Computed values

An Al–Ta defect pair (Al_Zr–Ta_Hf) in ordered Hf0.5Zr0.5O2 (#7) (polar orthorhombic phase, Hf and Zr in alternate (001) planes, charge +1, spin 1/2, about C1 symmetry, nucleus: O with 1 Ta at 2.04 Å and 2 Zr at 2.04 to 2.33 Å, 2.67 Å from the atom with the most spin) was studied in DD-PBE0 on HSE06 geometries (remark: a lower, rearranged state exists), where its isotropic hyperfine parameter a for ¹⁷O equals -8.75 MHz, its A_dip(¹⁷O) (A∥ = A_iso + 2A_dip) equals -9.25 MHz, its nuclear quadrupole coupling constant of ¹⁷O equals 2.29 MHz and its Voronoi spin population of the atom equals 0.052 electrons.

Within r²SCAN on r²SCAN+rVV10 geometries, a Si atom (bonded to 3 H and N, and to 2 O of the surface) of intact adsorbed trisilylamine on hydroxylated m-ZrO2(-111) slab with 4.5 bridge-bonded OH per nm² of surface (adsorption density 0.75 nm⁻²) is found to have an atoms-in-molecules (AIM) charge on Si in the ground state of 2.92 e, an atoms-in-molecules (AIM) charge on Si with the core vacancy present and its charge counted of 2.36 e and an increase in the adsorbate's Bader electron population with the core hole (an overestimate of the charge transfer) of 0.41.

Within r²SCAN molecular dynamics, a recoiling Ga atom in InGaAs2 (CuAu-ordered zinc blende structure, bonded to 4 As, 144-atom cell at 0 K, kicked about 3° off [111], 5° from pointing at a bonded neighbour, on a line that passes 0.2 Å from the As atom 2.5 Å ahead) (remark: not checked against measurements) is found to have a displacement threshold energy E_d for creating a stable defect of any kind of 12.5 eV and a displacement threshold energy E_d for creating a Frenkel pair of any atom of 15.0 eV.

Mn on Ga's site next to P on N's site in wurtzite GaN (P63mc) (charge 0, spin 2, about C3v symmetry, nucleus: Ga with 4 N at 1.93 to 1.98 Å, 2.86 Å from the atom with the most spin, mean of 3 alike) was studied in DD-PBE0 on HSE06 geometries, where its Voronoi spin population of the atom equals 0.004 electrons.